DFT results

compound & symmetry & functional & result \\
\hline
Al$_5$Ni$_2$Sc & I4/mmm & DFT-r2SCAN & lowest plasma frequency of any direction 4.07 eV; highest plasma frequency of any direction 5.75 eV; root-mean-square Fermi velocity 6.50 10⁵ m/s; resistivity times mean free path 12.0 10⁻¹⁶ Ω m²; resistivity times mean free path, along the best axis 10.1 10⁻¹⁶ Ω m²; resistivity times mean free path, along the worst axis 19.7 10⁻¹⁶ Ω m² \\
Y3GaGe2 & Cmcm & DFT-PBE & lowest plasma frequency of any direction 1.72 eV; highest plasma frequency of any direction 4.44 eV; root-mean-square Fermi velocity 3.50 10⁵ m/s; resistivity times mean free path 21.0 10⁻¹⁶ Ω m²; resistivity times mean free path, along the best axis 9.3 10⁻¹⁶ Ω m²; resistivity times mean free path, along the worst axis 59.4 10⁻¹⁶ Ω m² \\
rock-salt SnSb & Fm-3m & DFT-r2SCAN & lowest plasma frequency of any direction 8.67 eV; highest plasma frequency of any direction 8.67 eV; root-mean-square Fermi velocity 14.38 10⁵ m/s; resistivity times mean free path 9.9 10⁻¹⁶ Ω m²; resistivity times mean free path, along the best axis 9.9 10⁻¹⁶ Ω m²; resistivity times mean free path, along the worst axis 9.9 10⁻¹⁶ Ω m² \\
Nb$_2$NaPTe$_2$ & P$\bar{3}$m1 & DFT-PBE & lowest plasma frequency of any direction 0.16 eV; highest plasma frequency of any direction 2.03 eV; root-mean-square Fermi velocity 2.59 10⁵ m/s; resistivity times mean free path 54.8 10⁻¹⁶ Ω m²; resistivity times mean free path, along the best axis 36.7 10⁻¹⁶ Ω m²; spin polarisation of the current, negative for the minority spin 0.0 % \\
PdTh & Cmcm & DFT-r2SCAN & lowest plasma frequency of any direction 4.12 eV; highest plasma frequency of any direction 4.54 eV; root-mean-square Fermi velocity 4.84 10⁵ m/s; resistivity times mean free path 14.2 10⁻¹⁶ Ω m²; resistivity times mean free path, along the best axis 12.3 10⁻¹⁶ Ω m²; resistivity times mean free path, along the worst axis 16.4 10⁻¹⁶ Ω m² \\
Nb$_2$Zr$_8$Sb$_7$ & P$\bar{3}$1m & DFT-PBEsol & lowest plasma frequency of any direction 2.17 eV; highest plasma frequency of any direction 2.25 eV; root-mean-square Fermi velocity 2.39 10⁵ m/s; resistivity times mean free path 28.1 10⁻¹⁶ Ω m²; resistivity times mean free path, along the best axis 28.0 10⁻¹⁶ Ω m²; resistivity times mean free path, along the worst axis 28.2 10⁻¹⁶ Ω m² \\
SrNiSn4 & Cmcm & DFT-PBE & lowest plasma frequency of any direction 4.28 eV; highest plasma frequency of any direction 4.65 eV; root-mean-square Fermi velocity 5.99 10⁵ m/s; resistivity times mean free path 15.5 10⁻¹⁶ Ω m²; resistivity times mean free path, along the best axis 14.4 10⁻¹⁶ Ω m²; resistivity times mean free path, along the worst axis 16.9 10⁻¹⁶ Ω m² \\
ordered Hg$_{0.25}$Zn$_{0.75}$ & P6$_3$/mmc & DFT-r2SCAN & lowest plasma frequency of any direction 7.98 eV; highest plasma frequency of any direction 8.40 eV; root-mean-square Fermi velocity 14.72 10⁵ m/s; resistivity times mean free path 11.1 10⁻¹⁶ Ω m²; resistivity times mean free path, along the best axis 10.6 10⁻¹⁶ Ω m²; resistivity times mean free path, along the worst axis 12.2 10⁻¹⁶ Ω m² \\
Ga$_2$RuPa & Cmcm & DFT-r2SCAN & lowest plasma frequency of any direction 2.78 eV; highest plasma frequency of any direction 3.61 eV; root-mean-square Fermi velocity 3.26 10⁵ m/s; resistivity times mean free path 16.1 10⁻¹⁶ Ω m²; resistivity times mean free path, along the best axis 13.1 10⁻¹⁶ Ω m²; resistivity times mean free path, along the worst axis 20.8 10⁻¹⁶ Ω m² \\
Ti$_4$InN$_3$ & P6$_3$/mmc & DFT-r2SCAN & lowest plasma frequency of any direction 1.35 eV; highest plasma frequency of any direction 1.56 eV; resistivity times mean free path 65.4 10⁻¹⁶ Ω m²; resistivity times mean free path, along the best axis 56.2 10⁻¹⁶ Ω m²; resistivity times mean free path, along the worst axis 71.3 10⁻¹⁶ Ω m²; root-mean-square Fermi velocity 2.49 10⁵ m/s \\
Zr2P3S & P4mm & DFT-PBEsol & lowest plasma frequency of any direction 1.30 eV; highest plasma frequency of any direction 5.66 eV; root-mean-square Fermi velocity 7.74 10⁵ m/s; resistivity times mean free path 19.8 10⁻¹⁶ Ω m²; resistivity times mean free path, along the best axis 13.8 10⁻¹⁶ Ω m²; resistivity times mean free path, along the worst axis 147.1 10⁻¹⁶ Ω m² \\
Rh$_2$Ru$_4$Ta$_3$B$_6$ & P1 & DFT-r2SCAN & lowest plasma frequency of any direction 1.22 eV; highest plasma frequency of any direction 1.73 eV; resistivity times mean free path 30.6 10⁻¹⁶ Ω m²; resistivity times mean free path, along the best axis 23.7 10⁻¹⁶ Ω m²; resistivity times mean free path, along the worst axis 43.4 10⁻¹⁶ Ω m²; root-mean-square Fermi velocity 1.30 10⁵ m/s \\
In$_2$YLi & Fm$\bar{3}$m & DFT-r2SCAN & lowest plasma frequency of any direction 5.04 eV; highest plasma frequency of any direction 5.04 eV; root-mean-square Fermi velocity 8.61 10⁵ m/s; resistivity times mean free path 17.6 10⁻¹⁶ Ω m²; resistivity times mean free path, along the best axis 17.6 10⁻¹⁶ Ω m²; resistivity times mean free path, along the worst axis 17.6 10⁻¹⁶ Ω m² \\
NaCl-type PaAs & - & DFT-r2SCAN & lowest plasma frequency of any direction 2.44 eV; highest plasma frequency of any direction 2.44 eV; root-mean-square Fermi velocity 2.58 10⁵ m/s; resistivity times mean free path 25.1 10⁻¹⁶ Ω m²; resistivity times mean free path, along the best axis 25.1 10⁻¹⁶ Ω m²; resistivity times mean free path, along the worst axis 25.1 10⁻¹⁶ Ω m² \\
Ni$_2$Po$_2$Br & R$\bar{3}$m & DFT-r2SCAN & lowest plasma frequency of any direction 1.21 eV; highest plasma frequency of any direction 3.88 eV; root-mean-square Fermi velocity 4.67 10⁵ m/s; resistivity times mean free path 22.3 10⁻¹⁶ Ω m²; resistivity times mean free path, along the best axis 15.7 10⁻¹⁶ Ω m²; resistivity times mean free path, along the worst axis 143.2 10⁻¹⁶ Ω m² \\
ordered CaGe$_{0.5}$Si$_{0.5}$ & Amm2 & DFT-r2SCAN & lowest plasma frequency of any direction 1.99 eV; highest plasma frequency of any direction 3.29 eV; root-mean-square Fermi velocity 4.53 10⁵ m/s; resistivity times mean free path 31.6 10⁻¹⁶ Ω m²; resistivity times mean free path, along the best axis 22.4 10⁻¹⁶ Ω m²; resistivity times mean free path, along the worst axis 52.2 10⁻¹⁶ Ω m² \\
cubic ReO3 & Pm-3m & DFT-r2SCAN & lowest plasma frequency of any direction 5.86 eV; highest plasma frequency of any direction 5.86 eV; root-mean-square Fermi velocity 9.06 10⁵ m/s; resistivity times mean free path 13.0 10⁻¹⁶ Ω m²; resistivity times mean free path, along the best axis 13.0 10⁻¹⁶ Ω m²; resistivity times mean free path, along the worst axis 13.0 10⁻¹⁶ Ω m² \\
Rb3Cl2 & P-3m1 & DFT-PBE & lowest plasma frequency of any direction 0.04 eV; highest plasma frequency of any direction 2.27 eV; root-mean-square Fermi velocity 5.79 10⁵ m/s; resistivity times mean free path 82.9 10⁻¹⁶ Ω m²; resistivity times mean free path, along the best axis 55.3 10⁻¹⁶ Ω m²; spin polarisation of the current, negative for the minority spin 0.0 % \\
AlLaSi & I4$_1$md & DFT-r2SCAN & lowest plasma frequency of any direction 1.32 eV; highest plasma frequency of any direction 1.48 eV; root-mean-square Fermi velocity 4.31 10⁵ m/s; resistivity times mean free path 112.0 10⁻¹⁶ Ω m²; resistivity times mean free path, along the best axis 105.7 10⁻¹⁶ Ω m²; resistivity times mean free path, along the worst axis 127.4 10⁻¹⁶ Ω m² \\
La4Ac2B2N7 & C2/m & DFT-PBEsol & lowest plasma frequency of any direction 0.64 eV; highest plasma frequency of any direction 2.13 eV; root-mean-square Fermi velocity 3.73 10⁵ m/s; resistivity times mean free path 90.8 10⁻¹⁶ Ω m²; resistivity times mean free path, along the best axis 41.7 10⁻¹⁶ Ω m²; resistivity times mean free path, along the worst axis 396.7 10⁻¹⁶ Ω m² \\
ZrYGe$_2$ & Amm2 & DFT-PBE & lowest plasma frequency of any direction 2.32 eV; highest plasma frequency of any direction 4.37 eV; root-mean-square Fermi velocity 4.61 10⁵ m/s; resistivity times mean free path 21.6 10⁻¹⁶ Ω m²; resistivity times mean free path, along the best axis 12.3 10⁻¹⁶ Ω m²; resistivity times mean free path, along the worst axis 41.1 10⁻¹⁶ Ω m² \\
Sn$_4$Mo$_3$Y$_2$ & Immm & DFT-PBEsol & lowest plasma frequency of any direction 0.85 eV; highest plasma frequency of any direction 3.67 eV; root-mean-square Fermi velocity 2.75 10⁵ m/s; resistivity times mean free path 20.7 10⁻¹⁶ Ω m²; resistivity times mean free path, along the best axis 13.0 10⁻¹⁶ Ω m²; resistivity times mean free path, along the worst axis 124.3 10⁻¹⁶ Ω m² \\
γ′-NiFe$_3$N & - & DFT-r2SCAN & lowest plasma frequency of any direction 3.66 eV; highest plasma frequency of any direction 3.66 eV; root-mean-square Fermi velocity 2.76 10⁵ m/s; resistivity times mean free path 11.1 10⁻¹⁶ Ω m²; resistivity times mean free path, along the best axis 11.1 10⁻¹⁶ Ω m²; resistivity times mean free path, along the worst axis 11.1 10⁻¹⁶ Ω m² \\
Ba2Ge3Te & P21/m & DFT-PBEsol & lowest plasma frequency of any direction 0.22 eV; highest plasma frequency of any direction 5.79 eV; root-mean-square Fermi velocity 8.08 10⁵ m/s; resistivity times mean free path 42.8 10⁻¹⁶ Ω m²; resistivity times mean free path, along the best axis 14.9 10⁻¹⁶ Ω m²; spin polarisation of the current, negative for the minority spin 0.0 % \\